{"formula": "Ta4Pd3Au", "sg": "Pm", "xc": "r²SCAN", "⟨d_NN⟩ (Ta site, 7-fold coordination) [Å]": 2.783}